## SnPtTb (Pnma)
r2SCAN results
ε2^inter(0.5 eV): 34
ε2^inter(0.75 eV): 24
ε2^inter(1 eV): 23
ε2^inter(1.25 eV): 22
ε2^inter(1.5 eV): 17
ε2^inter(2 eV): 13

## La3Ge5 (P-62c)
r2SCAN results
ε2^inter(0.5 eV): 42
ε2^inter(0.75 eV): 29
ε2^inter(1 eV): 20
ε2^inter(1.25 eV): 24
ε2^inter(1.5 eV): 32
ε2^inter(2 eV): 21